First-principles data

We ran r2SCAN-D4//ωB97X-D3(BJ) on the gas-phase dissociative ionization e⁻ + TeOF3 → TeF3⁺ + O + 2 e⁻ (remark: not checked against measurements) and found that its thermochemical reaction threshold ΔE(0 K) is 11.66 eV.
When a Zn atom (bonded to 5 O; 3.80 Å from the defect) at an O vacancy (charge 0; the missing O was bonded to 3 In and 1 Ga; nearest metals In at 2.0 Å, In at 2.1 Å, In at 2.3 Å, Ga at 2.6 Å and In at 3.5 Å) in amorphous In-Ga-Zn-O (In:Ga:Zn = 5:1:3) is calculated with r2SCAN (remark: such values missed their lab check; a learned potential made the glass; it may ionize in a larger cell), the ⁶⁷Zn quadrupole coupling constant (C_Q) is -8.1 MHz and the quadrupole asymmetry parameter η is 0.37.
We ran scalar-relativistic r2SCAN on an isolated system of one neutral xenon atom and one neutral gold atom (spin-polarized (unrestricted), lowest state found) and found that its net number of unpaired electrons at 1 Å is 1, its net number of unpaired electrons at 1.1 Å is 1, its net number of unpaired electrons at 1.2 Å is 1, its net number of unpaired electrons at 1.3 Å is 1, its net number of unpaired electrons at 1.4 Å is 1 and its net number of unpaired electrons at 1.5 Å is 1.
When the gas-phase reaction Al(CH3)3 + B(OH)(OSiH3)2 → Al(OB(OSiH3)2)(CH3)2 + CH4 (second reactant: a molecular model of boron's hydroxyl; surface modeled: silica) is calculated with transition-state theory with Eckart tunneling on ωB97M-V//ωB97X-D3(BJ) (remark: not checked against measurements; overstated, as the saddle lies below the reactants), the log10 of the high-pressure-limit rate constant (cm³ molecule⁻¹ s⁻¹) at 100 °C is -13.8, the log10 of the high-pressure-limit rate constant (cm³ molecule⁻¹ s⁻¹) at 200 °C is -14.1, the log10 of the high-pressure-limit rate constant (cm³ molecule⁻¹ s⁻¹) at 300 °C is -14.2 and the log10 of the high-pressure-limit rate constant (cm³ molecule⁻¹ s⁻¹) at 400 °C is -14.3.
When the etch step *InF2 + HF(g) → *InF2-F + H (on 1 As) (HF splitting its H-F bond; once the site has reacted with 2 HF) on In₀.₅Ga₀.₅As (110) surface, no adsorbates (1.46 nm² surface cell) is calculated with ωB97M-V//r2SCAN+rVV10 (remark: not checked against measurements; the alloy is an ordered stand-in), the ΔE_rxn (separated reactants → product) is -0.72 eV.
We ran transition-state theory on r2SCAN+rVV10 on the reaction Ru(acac)2(CO)2 → Ru(acac)2(CO)* + CO (Ru(acac)2(CO)2 = bis(acetylacetonato)dicarbonylruthenium) on a-SiO₂ (4.1 OH/nm²) (at a gas pressure of 10 Pa, in a 1.45 nm² simulation cell) (remark: this method missed its lab check on sticking probabilities; one patch of a glass that a learned potential made; the slab has a lower form; with estimated vibrations) and found that its log10 of the pre-exponential factor for the reaction from the adsorbed state in s⁻¹ at 250 °C is 12.8 and its base-10 logarithm of the unimolecular rate constant from the adsorbed state in s⁻¹ at 250 °C is -7.5.
We ran r2SCAN on Si-doped SnO₂ (P42/mnm, 2.08% of Sn sites substituted, 5.7×10²⁰ cm⁻³) (periodic charge-neutral doping, pristine r2SCAN lattice constants, SOC not included) (remark: not checked against measurements) and found that its E_V(doped) − E_V(undoped) with the host cores aligned is 0.093 eV, its spectral weight retained by the valence band edge is 80 %, its atom-projected weight of Si at the valence band edge E_V is 0.0 %, its shift of the conduction band minimum on doping, referenced to the host atomic cores is -0.025 eV, its unfolded weight at the conduction band edge E_c is 100 % and its Si character at the bottom of the conduction band is 0.7 %.
When the etch step (*Ge)(*GeH)(*Si)Si(OH) + H2O(g) → (*GeH)(*Si)Si(OH)2 + *GeH (H2O breaking the Si-Ge back bond) on H/Si₀.₅Ge₀.₅(100)-(2×1) at a coverage of one H on each dimer atom (Si site with initial bond lengths Si–O 1.66 Å, Si–Si 2.36 Å, Si–Ge 2.40 and 2.47 Å, cleavage of the 2.40 Å bond, 1.22 nm² surface cell) is calculated with r2SCAN+rVV10 (remark: one random arrangement of the alloy), the Si-O distance at the transition state (a bond that the reaction forms) is 1.82 Å, the Ge-H distance at the transition state (a bond that the reaction forms) is 2.01 Å, the scissile O–H bond length in the transition structure is 1.06 Å and the scissile Si–Ge bond length in the transition structure is 3.17 Å.
We ran PBE0-D3(BJ)//ωB97X-D3(BJ) on the gas-phase dissociative ionization e⁻ + ZnF(acac) → Zn(acac) + F⁺ + 2 e⁻ (acac: acetylacetonato) (remark: not checked against measurements) and found that its thermochemical reaction threshold ΔE(0 K) is 22.60 eV.
When an isolated system of one neutral silicon atom and one neutral copper atom (lowest electronic state obtained, classical binary collision, repulsive part of the potential only, energy in the centre-of-mass frame) is calculated with scalar-relativistic LDA (remark: not checked against measurements), the transport cross section at 100 eV is 2.82 Å², the transport cross section at 300 eV is 1.74 Å², the transport cross section at 1000 eV is 0.874 Å² and the transport cross section at 3000 eV is 0.407 Å².
When the gas-phase reaction TaF4I → TaF4 + I is calculated with PBE0-D3(BJ), the reaction enthalpy for bond cleavage at 298 K is 260.5 kJ mol⁻¹ and the reaction entropy at a temperature of 298 K and a pressure of 1 bar is 132 J/(mol K).
When an In atom (bonded to 4 O; 2.54 Å from the defect) at interstitial H (charge +1; as a hydroxyl; nearest metals In at 2.5 Å, In at 2.5 Å, Zn at 2.6 Å, In at 2.7 Å and In at 2.7 Å) in a-InGaZnO₄ at a low density of 4.75 g/cm³ is calculated with LAK on r2SCAN geometries (remark: such values missed their lab check, which had only other elements; a learned potential made the glass), the ¹¹⁵In NMR quadrupolar coupling parameter C_Q is -263 MHz.
When layered hexagonal Al₀.₆₇Sc₀.₃₃N (layers constrained to be planar) doped with 12.5% Be on the cation sublattice and charge-compensated by 4.17% vacancies on the N sublattice (zero pressure, one Al₂₆Sc₁₆Be₆N₄₆ SQS) is calculated with r2SCAN+rVV10, the ECN of N is 4.2 and the average bond distance of N to its bonded neighbors is 1.969 Å.
When interstitial O in non-crystalline In-Zn oxide of metal ratio In:Zn = 5:1 (at a site where it rests at charge 0 as a peroxide ion, with O bonded to Zn at 1.98 Å, Zn at 2.05 Å, In at 2.22 Å, and O bonded to Zn at 2.01 Å, In at 2.42 Å, In at 2.44 Å, Fermi level at the conduction band minimum, against ½O2) is calculated with HSE06 (remark: a learned potential made the glass; not checked against measurements, and a related check on crystals missed; a single hole may be bound too weakly; one site in one model), the E_f (q = -1) is 0.77 eV.
We ran harmonic transition-state theory on r2SCAN+rVV10//rev-vdW-DF2 on the bond scission of adsorbed CH₂CCHCH that gives CH₂CCHC* and H* on iridium (111) (remark: the same calculation in rev-vdW-DF2 missed its lab check on barriers) and found that its log10 of the rate constant of the forward reaction in s⁻¹ at 200 °C is 9.3, its log10 of the rate constant of the forward reaction in s⁻¹ at 300 °C is 10.0, its log10 of the rate constant of the forward reaction in s⁻¹ at 400 °C is 10.4 and its log10(k_rev/s⁻¹) at 300 °C, per site at unit coverages is 8.7.
When the reaction cyclo[CCHCHCHCH]* → cyclo[CCHCCHCH]* + H* on N-terminated ε-TaN(10-11) is calculated with optB88-vdW//rev-vdW-DF2 (remark: not checked against measurements), the reaction energy at infinite separation of the adsorbed species is 0.24 eV.